DFT results

| formula | symmetry | system | functional | remark | result |
|---|---|---|---|---|---|
| a-SiOₓ (x = 1.75, Si₄₀O₇₀ model) | - | reaction Si-O + HF → Si-F + H-O of one molecule with one Si-O bond, at one 1.62 Å bond picked as typical, with the attacked Si bonded to 4 O, and the leaving O to 2 Si at an angle of 125° to the bond | r²SCAN+rVV10 | the glass is a bond-switching model; the attacked bond doesn't fully break | zero-point correction to the transition-state energy (relative to the free gas and the empty glass) 0.00 eV; zero-point correction to the reaction energy (from the free gas and the empty glass) 0.11 eV |
| ZrC (zirconium carbide) | Fm-3m | (111)-oriented surface, 16.3 Å slab, relaxed in the 1×1 cell, cut between atomic planes 1.36 Å apart, with Zr outermost on one side and C on the other, on the side cut with Zr outermost, for the outermost Zr atom | r²SCAN | may depend on the slab's thickness; r2SCAN probably overstates the clean faces' magnetism | outward displacement from the bulk site -0.13 Å; lateral displacement from the bulk site 0.00 Å; Bader charge 1.26 e; shortest Zr-C distance 2.243 Å; atomic magnetic moment 0.44 μB |
| gaseous HfCl(OMe)2 | - | name: chlorodimethoxohafnium | ωB97M-V without VV10//ωB97X-D3(BJ) | not checked against measurements | mean static electronic polarizability 14.8 Å³ |
| the reaction Ti(C6H6)2(g) + 2 SiH4(g) → TiSi2(s) + 2 C6H6(g) + 4 H2(g) | - | - | RPBE//rev-vdW-DF2 | this method missed its lab check, putting depositions too far uphill | electronic reaction energy -2.01 eV; reaction free energy with each gas at 1 bar (200 °C) -3.69 eV; reaction free energy with each gas at 1 bar (300 °C) -4.01 eV; reaction free energy with each gas at 1 bar (400 °C) -4.35 eV |